Simulation summary

With r²SCAN, we obtain for P substituting for Bi in rhombohedral BiFeO3 (R3c) (1 in 8) a net spin moment of the cell of 0.000 μB and a largest spin moment on one atom of 3.902 μB.

Calculations on Mo_i[0] in VMo2CrO6 (No. 146) (40-site supercell) with PBEsol+U (remark: doubtful: the moment doesn't fit the electron count, so bands are partly filled on this k-mesh) yield a net spin moment of the cell of 3.557 μB and a largest spin moment on one atom of 2.661 μB.

Calculations on Sc substituting for Zr in ZrGe2O6 (C2/c) (1 in 4) with HSEsol yield a net spin moment of the cell of 1 μB.

Calculations on Mn_Ge in β-Ge3N4 (1 out of 18) with r²SCAN yield a net spin moment of the cell of 3 μB and a largest spin moment on one atom of 2.505 μB.

Calculations on F_i[0] in Cs3NbO8 (No. 121) (24-site supercell) with r²SCAN yield a net spin moment of the cell of 1 μB and a largest spin moment on one atom of 0.281 μB.

With TM, we obtain for neutral vanadium on the Te site in Cu3VS2Te2 (No. 35) (32-site supercell) a net spin moment of the cell of 5 μB and a largest spin moment on one atom of 2.915 μB.

With PBEsol+SOC, we obtain for Zr_Rh[0] in ZrRhAs (No. 216) (24-site supercell) a net spin moment of the cell of 3.069 μB, a largest spin moment on one atom of 0.725 μB and a largest orbital moment on one atom, in size of 0.015 μB.

With r2SCAN+D3(BJ), we obtain for Sb substituting for Se (site 2 of 5) in Cd6Zn2Se5Te3 (P3m1) (1 in 15) (remark: doubtful) a net spin moment of the cell of 0.454 μB and a largest spin moment on one atom of 0.100 μB.